{"formula": "InGaZnO4 in the amorphous phase", "case": "Zn atom (bonded to 4 O; 3.09 Å from the defect) at interstitial H (charge -1; as a hydroxyl; nearest metals Ga at 2.4 Å, Ga at 2.4 Å, Zn at 2.6 Å, Zn at 3.1 Å and Zn at 3.1 Å)", "xc": "HSE06 on r2SCAN geometries", "remark": "such values missed their lab check; a learned potential made the glass; metals trap two of the electrons, and in HSE06 such forms are almost never as stable as charge +1; includes a lasting rearrangement of the glass", "nuclear quadrupole coupling constant C_Q of ⁶⁷Zn [MHz]": -8.9}